Task: estimate the r2SCAN meta-GGA result for monoclinic Mo3TaW4 in Pm, #6.
Answer: average distance between Mo and its 12 nearest neighbours 2.865 Å and average distance between Ta and its 12 nearest neighbours 2.922 Å